Sc₂ZrPtO (P4/mmm, No. 123) / DFT (r2SCAN) / avg. Bader vol. (Sc) 10.8 Å3 / avg. Bader vol. (Zr) 14.8 Å3 / avg. Bader vol. (Pt) 34.4 Å3 / avg. Bader vol. (O) 10.6 Å3
Gd₃Zn₁₁ (Immm, No. 71) / DFT (r2SCAN) / avg. Bader vol. (Gd) 18.3 Å3 / avg. Bader vol. (Zn) 17.5 Å3
HoIr₂Si₂ (P4/nmm, No. 129) / DFT (r2SCAN) / avg. Bader vol. (Ho) 15.0 Å3 / avg. Bader vol. (Ir) 23.5 Å3 / avg. Bader vol. (Si) 10.1 Å3
CaIrIn (Pnma, No. 62) / DFT (r2SCAN) / avg. Bader vol. (Ca) 13.7 Å3 / avg. Bader vol. (Ir) 30.7 Å3 / avg. Bader vol. (In) 21.1 Å3
SrCaN (P2₁/m, No. 11) / r²SCAN+rVV10 / avg. Bader vol. (Sr) 35.1 Å3 / avg. Bader vol. (Ca) 22.3 Å3 / avg. Bader vol. (N) 22.4 Å3
LiAcSiO4 (Pnma) / DFT (r2SCAN) / avg. Bader vol. (Li) 3.1 Å3 / avg. Bader vol. (Ac) 21.4 Å3 / avg. Bader vol. (Si) 2.8 Å3 / avg. Bader vol. (O) 16.1 Å3
C4H16Fe3N4Se4 (C2/c) / r²SCAN+rVV10 / avg. Bader vol. (N) 12.4 Å3 / avg. Bader vol. (H) 4.9 Å3 / avg. Bader vol. (Fe) 12.2 Å3 / avg. Bader vol. (C) 7.6 Å3 / avg. Bader vol. (Se) 34.0 Å3
CsTl₂AcCl₆ (R3, No. 146) / r²SCAN+rVV10 / avg. Bader vol. (Cs) 39.1 Å3 / avg. Bader vol. (Tl) 33.8 Å3 / avg. Bader vol. (Ac) 25.4 Å3 / avg. Bader vol. (Cl) 36.6 Å3
RbKMn2Br6 (C2/c) / r²SCAN+U+rVV10 / avg. Bader vol. (Rb) 29.2 Å3 / avg. Bader vol. (K) 20.8 Å3 / avg. Bader vol. (Mn) 15.3 Å3 / avg. Bader vol. (Br) 43.8 Å3
Pd₅AuGa₆ (Cmmm, No. 65) / DFT (r2SCAN) / avg. Bader vol. (Pd) 16.9 Å3 / avg. Bader vol. (Au) 19.7 Å3 / avg. Bader vol. (Ga) 12.5 Å3
C₃H₁₀CaCl₂N₂O₄ (P1̄, No. 2) / r²SCAN+rVV10 / avg. Bader vol. (Ca) 12.3 Å3 / avg. Bader vol. (C) 6.5 Å3 / avg. Bader vol. (O) 18.2 Å3 / avg. Bader vol. (N) 16.9 Å3 / avg. Bader vol. (H) 3.2 Å3 / avg. Bader vol. (Cl) 33.9 Å3
Ba₄NiZn₃ (Pmm2, No. 25) / DFT (r2SCAN) / avg. Bader vol. (Ba) 37.2 Å3 / avg. Bader vol. (Ni) 32.6 Å3 / avg. Bader vol. (Zn) 34.1 Å3
LuRh₄B₄ (I4₁/acd, No. 142) / DFT (r2SCAN) / avg. Bader vol. (Lu) 13.0 Å3 / avg. Bader vol. (Rh) 14.9 Å3 / avg. Bader vol. (B) 7.6 Å3
Ra2EuWO6 (Fm-3m) / DFT (r2SCAN) / avg. Bader vol. (Ra) 26.4 Å3 / avg. Bader vol. (Eu) 15.8 Å3 / avg. Bader vol. (W) 8.8 Å3 / avg. Bader vol. (O) 13.9 Å3
TlNpF₅ (Immm, No. 71) / r²SCAN+U / avg. Bader vol. (Tl) 32.5 Å3 / avg. Bader vol. (Np) 17.2 Å3 / avg. Bader vol. (F) 18.2 Å3
BaFe₂I₈ (C2/m, No. 12) / r²SCAN+U+rVV10 / avg. Bader vol. (Ba) 30.7 Å3 / avg. Bader vol. (Fe) 14.1 Å3 / avg. Bader vol. (I) 51.6 Å3
Tm₂NCl₃ (C2/m, No. 12) / r²SCAN+rVV10 / avg. Bader vol. (Tm) 13.7 Å3 / avg. Bader vol. (N) 16.2 Å3 / avg. Bader vol. (Cl) 27.7 Å3
Ti₂ZnC (R3̄m, No. 166) / DFT (r2SCAN) / avg. Bader vol. (Ti) 10.0 Å3 / avg. Bader vol. (Zn) 21.2 Å3 / avg. Bader vol. (C) 12.9 Å3
YSc4Pd5 (P4/mmm) / DFT (r2SCAN) / avg. Bader vol. (Y) 15.7 Å3 / avg. Bader vol. (Sc) 10.9 Å3 / avg. Bader vol. (Pd) 25.2 Å3
Ti₃Ru₄Zn (R3̄m, No. 166) / DFT (r2SCAN) / avg. Bader vol. (Ti) 9.0 Å3 / avg. Bader vol. (Ru) 18.5 Å3 / avg. Bader vol. (Zn) 11.5 Å3
CaCuScTe₂S (Cmcm, No. 63) / DFT (r2SCAN) / avg. Bader vol. (Ca) 14.6 Å3 / avg. Bader vol. (Cu) 14.0 Å3 / avg. Bader vol. (Sc) 11.2 Å3 / avg. Bader vol. (Te) 38.1 Å3 / avg. Bader vol. (S) 25.9 Å3
Y₃CP (Cmcm, No. 63) / DFT (r2SCAN) / avg. Bader vol. (Y) 17.2 Å3 / avg. Bader vol. (C) 21.2 Å3 / avg. Bader vol. (P) 31.7 Å3
CaCd5O6 (C2/m) / DFT (r2SCAN) / avg. Bader vol. (Ca) 11.1 Å3 / avg. Bader vol. (Cd) 14.1 Å3 / avg. Bader vol. (O) 12.7 Å3
K2CaPbSb2 (Ibam) / r²SCAN+rVV10 / avg. Bader vol. (K) 26.1 Å3 / avg. Bader vol. (Ca) 16.6 Å3 / avg. Bader vol. (Pb) 34.2 Å3 / avg. Bader vol. (Sb) 62.2 Å3
Ca₂RuAuN (P4/mmm, No. 123) / DFT (r2SCAN) / avg. Bader vol. (Ca) 13.0 Å3 / avg. Bader vol. (Ru) 23.1 Å3 / avg. Bader vol. (Au) 32.8 Å3 / avg. Bader vol. (N) 12.7 Å3
La₂Rh₈As (Amm2, No. 38) / DFT (r2SCAN) / avg. Bader vol. (La) 20.0 Å3 / avg. Bader vol. (Rh) 17.4 Å3 / avg. Bader vol. (As) 16.3 Å3
AgSbBr₄ (C2/c, No. 15) / r²SCAN+rVV10 / avg. Bader vol. (Ag) 20.1 Å3 / avg. Bader vol. (Sb) 21.1 Å3 / avg. Bader vol. (Br) 34.8 Å3
LiTl₃O₂ (C2/m, No. 12) / r²SCAN+rVV10 / avg. Bader vol. (Li) 2.9 Å3 / avg. Bader vol. (Tl) 28.1 Å3 / avg. Bader vol. (O) 14.7 Å3
BiFeO3 (R-3) / r²SCAN+U / avg. Bader vol. (Bi) 25.8 Å3 / avg. Bader vol. (Fe) 7.5 Å3 / avg. Bader vol. (O) 14.6 Å3
C₁₆H₁₉NO₂S (P1̄, No. 2) / r²SCAN+rVV10 / avg. Bader vol. (C) 10.3 Å3 / avg. Bader vol. (H) 6.5 Å3 / avg. Bader vol. (O) 17.7 Å3 / avg. Bader vol. (N) 13.3 Å3 / avg. Bader vol. (S) 5.8 Å3
Ru₅Ga₆ (Immm, No. 71) / DFT (r2SCAN) / avg. Bader vol. (Ru) 16.9 Å3 / avg. Bader vol. (Ga) 12.3 Å3
Li₆Eu₅Sn₉ (Cmcm, No. 63) / DFT (r2SCAN) / avg. Bader vol. (Li) 4.1 Å3 / avg. Bader vol. (Eu) 23.1 Å3 / avg. Bader vol. (Sn) 42.3 Å3